compound, case, functional, remark, result
decomposition of SiH4* to SiH3* + H* over silicon-terminated tetragonal MoSi2(112) with preadsorbed oxygen (7.3 atoms/nm²), 1.24 nm² cell, harmonic transition-state theory on rev-vdW-DF2, this method missed its lab check on clean surfaces' barriers; the surface itself rearranges; the layer rearranges into a lower form than its reference; the layer has a lower arrangement that the search missed; counts from the reactant's rearranged layer; may include a further rebuilding of the surface, "log10(k_1/s⁻¹), forward step, T = 200 °C 4.6; log10(k_1/s⁻¹), forward step, T = 300 °C 5.8; log10(k_1/s⁻¹), forward step, T = 400 °C 6.6; log10 of the site-normalized backward rate constant in s⁻¹ at unit coverages, 300 °C -4.0"
CH3C(CH2)OH* dissociation to CH3C(CH)OH* + H* on the RhAl(110) surface exposing both Al and Rh, -, harmonic transition-state theory on optB88-vdW//rev-vdW-DF2, the same calculation in rev-vdW-DF2 missed its lab check on barriers, "log10(k_1/s⁻¹), forward step, T = 200 °C 8.0; log10(k_1/s⁻¹), forward step, T = 300 °C 8.8; log10(k_1/s⁻¹), forward step, T = 400 °C 9.4; log10 of the site-normalized backward rate constant in s⁻¹ at unit coverages, 300 °C 8.2; log₁₀ of the surface reaction probability per collision from the gas phase at 300 °C -0.4"
NH2N* → NH2* + N* on the Hf/N-terminated HfN(100) surface, -, harmonic transition-state theory on optB88-vdW//rev-vdW-DF2, the same calculation in rev-vdW-DF2 missed its lab check on barriers; the program warned about an electronic state, "log10(k_1/s⁻¹), forward step, T = 200 °C 6.4; log10(k_1/s⁻¹), forward step, T = 300 °C 7.7; log10(k_1/s⁻¹), forward step, T = 400 °C 8.5; log10 of the site-normalized backward rate constant in s⁻¹ at unit coverages, 300 °C -2.9"
reaction Si2H6* → 2 SiH3* on Si-terminated CoSi2(111) precovered with 16.1 Si per nm², 1.12 nm² cell, harmonic transition-state theory on RPBE//rev-vdW-DF2, "the reactant is unbound in this method, so this means little", "log10(k_1/s⁻¹), forward step, T = 200 °C -1.1; log10(k_1/s⁻¹), forward step, T = 300 °C 1.2; log10(k_1/s⁻¹), forward step, T = 400 °C 2.8"
reaction Al(N(CH3)2)(C2H5)* → Al(N(CH3)2)* + C2H5* on Al-terminated γ-TiAl(110), -, harmonic transition-state theory on RPBE//rev-vdW-DF2, -, "log10(k_1/s⁻¹), forward step, T = 200 °C 5.7; log10(k_1/s⁻¹), forward step, T = 300 °C 7.2; log10(k_1/s⁻¹), forward step, T = 400 °C 8.2; log10 of the site-normalized backward rate constant in s⁻¹ at unit coverages, 300 °C 13.1"
the reaction ScBr* → Sc* + Br* on Al/Sc-terminated Al3Sc(111) precovered with 12.1 N per nm², 1.16 nm² cell, harmonic transition-state theory on RPBE//rev-vdW-DF2, "the surface itself rearranges; the layer rearranges into a higher form than its reference, and a lower one may exist; the layer has a lower arrangement that the search missed; the barrier may be too high, as the path starts above the reactants' lowest state; the saddle has no imaginary mode on a rigid slab; may include a further rebuilding of the surface", "log10(k_1/s⁻¹), forward step, T = 200 °C 0.2; log10(k_1/s⁻¹), forward step, T = 300 °C 2.3; log10(k_1/s⁻¹), forward step, T = 400 °C 3.8"
surface reaction SiF3CH3_ads → CH3_ads + SiF3_ads over Ru(0001), -, harmonic transition-state theory on rev-vdW-DF2, this method missed its lab check on barriers, "log10(k_1/s⁻¹), forward step, T = 200 °C 3.3; log10(k_1/s⁻¹), forward step, T = 300 °C 4.6; log10(k_1/s⁻¹), forward step, T = 400 °C 5.6; log10 of the site-normalized backward rate constant in s⁻¹ at unit coverages, 300 °C -1.9; log₁₀ of the surface reaction probability per collision from the gas phase at 300 °C -8.4"
I transfer from Al(Me-amd)I* to the Al/Ir-terminated IrAl(110) surface to give Al(Me-amd)* and I*, "Me-amd: N,N'-dimethylacetamidinate", harmonic transition-state theory on optB88-vdW//rev-vdW-DF2, the same calculation in rev-vdW-DF2 missed its lab check on barriers, "log10(k_1/s⁻¹), forward step, T = 200 °C 11.2; log10(k_1/s⁻¹), forward step, T = 300 °C 11.4; log10(k_1/s⁻¹), forward step, T = 400 °C 11.5; log10 of the site-normalized backward rate constant in s⁻¹ at unit coverages, 300 °C 9.2"
the reaction Rh(MeCp)(chd)* → Rh(cyclo[CH2CHCHCHCHCH])(MeCp)* + H* on Rh(111), "chd: 1,3-cyclohexadiene", harmonic transition-state theory on rev-vdW-DF2, this method missed its lab check on barriers, "log10(k_1/s⁻¹), forward step, T = 200 °C 6.3; log10(k_1/s⁻¹), forward step, T = 300 °C 7.4; log10(k_1/s⁻¹), forward step, T = 400 °C 8.2; log10 of the site-normalized backward rate constant in s⁻¹ at unit coverages, 300 °C -13.0; log₁₀ of the surface reaction probability per collision from the gas phase at 300 °C 0.0"
the reaction Al(CH3)Cl2* → Al(CH3)Cl* + Cl* on Mo(321), -, harmonic transition-state theory on r²SCAN+rVV10//rev-vdW-DF2, the same calculation in rev-vdW-DF2 missed its lab check on barriers; the saddle is mainly another motion than the bond's breaking; further bonds break past the saddle, "log10(k_1/s⁻¹), forward step, T = 200 °C 12.4; log10(k_1/s⁻¹), forward step, T = 300 °C 12.5; log10(k_1/s⁻¹), forward step, T = 400 °C 12.5; log10 of the site-normalized backward rate constant in s⁻¹ at unit coverages, 300 °C 6.4; log₁₀ of the surface reaction probability per collision from the gas phase at 300 °C 0.0"
the reaction CH2CHC* → CHCHC* + H* on Si/Ti-terminated C54-TiSi2(131) (axes a < b < c), -, harmonic transition-state theory on rev-vdW-DF2, "this method missed its lab check on barriers; the barrier may be too low, as DFT didn't follow the whole path", "log10(k_1/s⁻¹), forward step, T = 200 °C 3.3; log10(k_1/s⁻¹), forward step, T = 300 °C 4.9; log10(k_1/s⁻¹), forward step, T = 400 °C 6.0; log10 of the site-normalized backward rate constant in s⁻¹ at unit coverages, 300 °C 6.2"
splitting of AlH(CH3)2F* into AlH(CH3)F* and CH3* on the Al3Ta(110) surface with aluminum as the outermost layer, -, harmonic transition-state theory on r²SCAN+rVV10//rev-vdW-DF2, the same calculation in rev-vdW-DF2 missed its lab check on barriers, "log10(k_1/s⁻¹), forward step, T = 200 °C 3.5; log10(k_1/s⁻¹), forward step, T = 300 °C 4.9; log10(k_1/s⁻¹), forward step, T = 400 °C 5.9; log10 of the site-normalized backward rate constant in s⁻¹ at unit coverages, 300 °C 3.4"